Calculated properties

Within DFT (PBE), the molybdenum tungsten iron germanide Mo2WFe3Ge2 [Pmm2, orthorhombic] is found to have an average distance d_avg from W to the 12 nearest atoms of 2.714 Å.